DFT results

Formula & Space group & Case & experiment & Functional & Remark & Calculated smallest direct gap [eV] \\
\hline
MgCdHg$_3$S$_5$ & #44 & (100) surface plane, slab thickness = 4.1 Å & - & DFT-PBE & - & 1.615 \\
CsYHgSe3 & Cmcm & (110) surface, 8.1 Å film & bulk CsYHgSe3 (orthorhombic, Cmcm): band gap = 2.54 eV (single crystal, (001) face, measured on (001) crystal face) & HSE06@PBE & - & 3.111 \\
SiGe & #51 & - & - & SCAN & - & 0.808 \\
In$_3$NAs$_2$ & #44 & (100) surface plane, slab thickness = 8.0 Å & - & HSE03 & - & 1.261 \\
BiSbSeTe$_2$ & #10 & - & - & optB88-vdW & doubtful: the gap is so narrow that the bands may be crossed or inverted & 0.108 \\
3C-SiC & - & - & smallest direct gap = 6.0 eV (3C, 298 K) & DFT (LDA) & - & 4.496 \\
MgZn$_2$Se$_3$ & #156 & (11$\bar{2}$0) surface plane, slab thickness = 8.1 Å & - & DFT-PBEsol & - & 2.125 \\
InGaAsBi & #160 & (11$\bar{2}$0) surface plane, slab thickness = 8.8 Å & - & HSE06+D4 & - & 1.098 \\